{"formula": "RbLuO2", "sg": "#166", "xc": "r²SCAN", "electron DOS effective mass [m_e]": 1.3, "300 K effective density of conduction-band states NC [cm⁻³]": 3.6e+19, "splitting between the lowest and second-lowest conduction bands [eV]": 2.62, "hole effective mass mp* [m_e]": 1.9, "valence band DOS mass [m_e]": 3.9, "300 K effective density of valence-band states NV [cm⁻³]": 1.9e+20}
{"formula": "C26H34Ag2N10O6", "sg": "#2", "xc": "r2SCAN+rVV10", "electron DOS effective mass [m_e]": 7.6, "300 K effective density of conduction-band states NC [cm⁻³]": 5.3e+20, "splitting between the lowest and second-lowest conduction bands [eV]": 0.10, "valence band DOS mass [m_e]": 15, "300 K effective density of valence-band states NV [cm⁻³]": 1.5e+21, "splitting of the top two valence bands [eV]": 0.28}
{"formula": "Al2O3", "sg": "#11", "xc": "r²SCAN", "electron DOS effective mass [m_e]": 0.49, "300 K effective density of conduction-band states NC [cm⁻³]": 8.7e+18, "splitting between the lowest and second-lowest conduction bands [eV]": 0.83, "hole effective mass mp* [m_e]": 16, "valence band DOS mass [m_e]": 14, "300 K effective density of valence-band states NV [cm⁻³]": 1.4e+21}
{"formula": "La2MnRhO6", "sg": "C2/m", "xc": "r2SCAN+U", "electron DOS effective mass [m_e]": 3.3, "300 K effective density of conduction-band states NC [cm⁻³]": 1.5e+20, "energy of the next same-spin conduction band above the lowest conduction band [eV]": 1.12, "hole effective mass mp* [m_e]": 1.8, "valence band DOS mass [m_e]": 2.6, "300 K effective density of valence-band states NV [cm⁻³]": 1.1e+20}
{"formula": "CrTi6O12", "sg": "#2", "xc": "r2SCAN+U", "electron DOS effective mass [m_e]": 6.5, "300 K effective density of conduction-band states NC [cm⁻³]": 4.1e+20, "energy of the next same-spin conduction band above the lowest conduction band [eV]": 0.01, "separation between the spin-up and spin-down conduction band minima [eV]": 0.23, "hole effective mass mp* [m_e]": 11, "valence band DOS mass [m_e]": 6.2}
{"formula": "CrSn(SO4)2", "sg": "#12", "xc": "r2SCAN+U", "electron DOS effective mass [m_e]": 5.2, "300 K effective density of conduction-band states NC [cm⁻³]": 3e+20, "energy of the next same-spin conduction band above the lowest conduction band [eV]": 0.35, "hole effective mass mp* [m_e]": 13, "valence band DOS mass [m_e]": 9.1, "300 K effective density of valence-band states NV [cm⁻³]": 6.9e+20}
{"formula": "CaMgP2Se6", "sg": "#146", "xc": "r2SCAN+rVV10", "electron DOS effective mass [m_e]": 3.2, "300 K effective density of conduction-band states NC [cm⁻³]": 1.4e+20, "splitting between the lowest and second-lowest conduction bands [eV]": 0.39, "hole effective mass mp* [m_e]": 1.6, "valence band DOS mass [m_e]": 5.1, "300 K effective density of valence-band states NV [cm⁻³]": 2.9e+20}
{"formula": "Cs2Li2PuS4", "sg": "C2/m", "xc": "r2SCAN+rVV10", "electron DOS effective mass [m_e]": 7.1, "300 K effective density of conduction-band states NC [cm⁻³]": 4.7e+20, "energy of the next same-spin conduction band above the lowest conduction band [eV]": 0.06, "separation between the spin-up and spin-down conduction band minima [eV]": 1.27, "hole effective mass mp* [m_e]": 1.7, "valence band DOS mass [m_e]": 4.2}